DFT results

1. MnAg4ZnAl2 in P4/mmm: PET-OMat-S (machine-learned potential) elastic constant C44 50.95 GPa, highest zone-centre vibration of the computed cell 225.1 cm⁻¹, Poisson's ratio (Hill average) 0.370, longitudinal speed of sound in a polycrystal 4.070 km/s, transverse speed of sound in a polycrystal 1.850 km/s, elastic Debye temperature 244.8 K
2. PbCdSTe in R3m, #160: PET-OMAD-S (machine-learned potential) elastic constant C44 11.39 GPa, highest zone-centre vibration of the computed cell 219.5 cm⁻¹, Poisson's ratio (Hill average) 0.358, longitudinal speed of sound in a polycrystal 2.123 km/s, transverse speed of sound in a polycrystal 0.999 km/s, elastic Debye temperature 105.5 K
3. FeCoPt₂Ni₂ in P6̄m2, #187, SL with (m, n) = (1, 1): EAM (force field) elastic constant C44 34.28 GPa, Poisson's ratio (Hill average) 0.373, longitudinal speed of sound in a polycrystal 4.614 km/s, transverse speed of sound in a polycrystal 2.079 km/s, elastic Debye temperature 306.7 K
4. W4Cr in R-3m: MACE-MPA-0 (machine-learned potential) elastic constant C44 145.7 GPa, highest zone-centre vibration of the computed cell 257.0 cm⁻¹, Poisson's ratio (Hill average) 0.319, longitudinal speed of sound in a polycrystal 5.518 km/s, transverse speed of sound in a polycrystal 2.846 km/s, elastic Debye temperature 382.5 K
5. LiCuAl₂S₄ in I4̄, #82: PET-OMat-S (machine-learned potential) elastic constant C44 40.22 GPa, highest zone-centre vibration of the computed cell 424.1 cm⁻¹, Poisson's ratio (Hill average) 0.299, longitudinal speed of sound in a polycrystal 6.120 km/s, transverse speed of sound in a polycrystal 3.276 km/s, elastic Debye temperature 406.6 K
6. Co₂PdNi₃ in P3m1, #156: EAM (force field) elastic constant C44 56.59 GPa, highest zone-centre vibration of the computed cell 306.3 cm⁻¹, Poisson's ratio (Hill average) 0.333, longitudinal speed of sound in a polycrystal 5.212 km/s, transverse speed of sound in a polycrystal 2.610 km/s, elastic Debye temperature 382.9 K
7. NbSeSH in R3m, #160, SL with (m, n) = (2, 2): SevenNet-0+D3(BJ) (machine-learned potential) elastic constant C44 8.10 GPa, Poisson's ratio (Hill average) 0.378
8. FeNi₄ in I4/m, #87: MACE-MPA-0 (machine-learned potential) elastic constant C44 136.4 GPa, Poisson's ratio (Hill average) 0.299, longitudinal speed of sound in a polycrystal 6.141 km/s, transverse speed of sound in a polycrystal 3.291 km/s, elastic Debye temperature 490.2 K
9. Co₄PdPtNi₆ in P3m1, #156, SL with (m, n) = (1, 1): PET-OMat-S (machine-learned potential) elastic constant C44 76.36 GPa, Poisson's ratio (Hill average) 0.290, longitudinal speed of sound in a polycrystal 5.481 km/s, transverse speed of sound in a polycrystal 2.979 km/s, elastic Debye temperature 434.7 K
10. Fe₃Pd₄Ni in I4/mmm, #139: MACE-MPA-0 (machine-learned potential) elastic constant C44 101.4 GPa, Poisson's ratio (Hill average) 0.308, longitudinal speed of sound in a polycrystal 5.279 km/s, transverse speed of sound in a polycrystal 2.778 km/s, elastic Debye temperature 385.1 K
11. VCoSi in P6₃/mmc, #194: PET-OMat-S (machine-learned potential) elastic constant C44 41.72 GPa, highest zone-centre vibration of the computed cell 374.3 cm⁻¹, Poisson's ratio (Hill average) 0.360, longitudinal speed of sound in a polycrystal 6.608 km/s, transverse speed of sound in a polycrystal 3.093 km/s, elastic Debye temperature 455.0 K
12. PdPtZn₂O₄ in R3̄m, #166, SL with (m, n) = (1, 1): MACE-MPA-0 (machine-learned potential) elastic constant C44 30.44 GPa, Poisson's ratio (Hill average) 0.343, longitudinal speed of sound in a polycrystal 4.582 km/s, transverse speed of sound in a polycrystal 2.241 km/s, elastic Debye temperature 326.8 K
13. CoIn2 in P4/mmm: SevenNet-0 (machine-learned potential) elastic constant C44 15.43 GPa, highest zone-centre vibration of the computed cell 205.7 cm⁻¹, Poisson's ratio (Hill average) 0.387, longitudinal speed of sound in a polycrystal 3.941 km/s, transverse speed of sound in a polycrystal 1.690 km/s, elastic Debye temperature 210.4 K
14. Ca₂Ni₃CuSi₂ in P3m1, #156: SevenNet-0 (machine-learned potential) elastic constant C44 15.85 GPa, Poisson's ratio (Hill average) 0.302, longitudinal speed of sound in a polycrystal 4.764 km/s, transverse speed of sound in a polycrystal 2.535 km/s, elastic Debye temperature 325.9 K
15. Sr₂AgPdAu₈ in P6̄m2, #187, SL with (m, n) = (1, 1): PET-MAD-S 1.6 (machine-learned potential) elastic constant C44 30.25 GPa, Poisson's ratio (Hill average) 0.361, longitudinal speed of sound in a polycrystal 3.233 km/s, transverse speed of sound in a polycrystal 1.509 km/s, elastic Debye temperature 182.8 K
16. BaGa₃Al in I4mm, #107: MACE-MPA-0 (machine-learned potential) elastic constant C44 39.37 GPa, Poisson's ratio (Hill average) 0.252, longitudinal speed of sound in a polycrystal 4.027 km/s, transverse speed of sound in a polycrystal 2.318 km/s, elastic Debye temperature 268.2 K
17. Cr₂Mn₃In in P4/mmm, #123: MACE-MPA-0 (machine-learned potential) elastic constant C44 95.06 GPa, highest zone-centre vibration of the computed cell 231.8 cm⁻¹, Poisson's ratio (Hill average) 0.217, longitudinal speed of sound in a polycrystal 5.119 km/s, transverse speed of sound in a polycrystal 3.076 km/s, elastic Debye temperature 426.4 K
18. Ta2MoFe in P4/mmm: MACE-MPA-0 (machine-learned potential) elastic constant C44 74.18 GPa, Poisson's ratio (Hill average) 0.333, longitudinal speed of sound in a polycrystal 5.430 km/s, transverse speed of sound in a polycrystal 2.716 km/s, elastic Debye temperature 361.9 K
19. GdInAl₂ in P4/mmm, #123: PET-OMat-S (machine-learned potential) elastic constant C44 51.01 GPa, highest zone-centre vibration of the computed cell 240.9 cm⁻¹, Poisson's ratio (Hill average) 0.214, longitudinal speed of sound in a polycrystal 4.594 km/s, transverse speed of sound in a polycrystal 2.769 km/s, elastic Debye temperature 327.1 K
20. YBiO₃ in P3̄m1, #164, SL with (m, n) = (2, 2): HSE06 elastic constant C44 53.12 GPa, Poisson's ratio (Hill average) 0.383, longitudinal speed of sound in a polycrystal 4.869 km/s, transverse speed of sound in a polycrystal 2.122 km/s, elastic Debye temperature 293.6 K
21. BeAlGaTe₄ in I4̄, #82, SL with (m, n) = (1, 1): PET-OMat-S+D3(BJ) (machine-learned potential) elastic constant C44 34.40 GPa, highest zone-centre vibration of the computed cell 470.3 cm⁻¹, Poisson's ratio (Hill average) 0.226, longitudinal speed of sound in a polycrystal 3.766 km/s, transverse speed of sound in a polycrystal 2.241 km/s, elastic Debye temperature 243.6 K
22. Mn2FeIr2CoAl2 in P-4m2: PET-OMat-S (machine-learned potential) elastic constant C44 133.4 GPa, highest zone-centre vibration of the computed cell 352.5 cm⁻¹, Poisson's ratio (Hill average) 0.293, longitudinal speed of sound in a polycrystal 5.475 km/s, transverse speed of sound in a polycrystal 2.963 km/s, elastic Debye temperature 421.5 K
23. LaLuK₂F₈ in P4/mmm, #123, SL with (m, n) = (1, 1): SevenNet-l3i5 (machine-learned potential) elastic constant C44 19.96 GPa, Poisson's ratio (Hill average) 0.289, longitudinal speed of sound in a polycrystal 4.625 km/s, transverse speed of sound in a polycrystal 2.519 km/s, elastic Debye temperature 330.1 K
24. CoNiIr₄Si₄ in P3̄m1, #164, SL with (m, n) = (1, 1): MACE-MPA-0 (machine-learned potential) elastic constant C44 74.69 GPa, Poisson's ratio (Hill average) 0.327, longitudinal speed of sound in a polycrystal 5.078 km/s, transverse speed of sound in a polycrystal 2.574 km/s, elastic Debye temperature 359.5 K